DFT results

Crystal	Space group	Case	Method	Remark	Result	lab value
GaAlAs2	P3m1	-	HSE06@PBE	-	calculated band gap 1.50 eV	-
ordered Ge0.5Si0.5O2	P21/c, No. 14	(010) surface plane, 10.9 Å film	PBE+D3	doubtful: it includes the strain energy of another functional's geometry	surface energy 1.15 J/m²	-
hexagonal-diamond Ge	P63/mmc, No. 194	(0001) surface plane, 13.2 Å film, hydrogen-capped	DFT-HSE06	-	calculated band gap 0.75 eV	-
In2AlSc3N6	C2/m, No. 12	(100) surface plane, 14.1 Å film	DFT (LDA)	-	electron affinity 4.10 eV	-
ordered Sn0.5Ge0.5	Pmna, No. 53	(100) surface plane, 6.4 Å film, hydrogen-capped	DFT-r2SCAN	-	distance between the film's outermost nuclei other than H 4.468 Å; shortest distance between two atoms other than H 2.451 Å	-
Al3CuPt	P3m1, No. 156	neutral Al_Cu, 30-atom cell	DFT-PBE	-	density of states within about 0.4 eV of the Fermi level 0.254 states/eV per atom	-
In2GaAs3	I-4m2	Se substituting for As (next to 2 Ga and 2 In), 1 in 15	DFT-PBEsol	-	substitution energy 0.01 eV	-
InZr2C MAX phase	-	(10-10) surface plane, 14.4 Å film	DFT-r2SCAN	-	density of states within about 0.2 eV of the Fermi level 0.481 states/eV per atom	-
ordered TiSn0.5Ge0.5O4	Immm, No. 71	-	DFT-PBEsol	-	volume 10.6 Å³ per atom	-
ordered Ta0.5Nb2.5S2O2	Pm, No. 6	-	DFT-PBEsol	-	volume 16.3 Å³ per atom	-
rutile-type SiO2	-	(001) surface plane, 8.1 Å film	PBE+D3(BJ)	-	ionization potential 6.81 eV	SiO2 (amorphous): ionisation energy 9.4 eV
GaSc2N3	I4/mmm, No. 139	(001) surface plane, 19.7 Å film	DFT-PBEsol	-	ionization potential 3.53 eV	-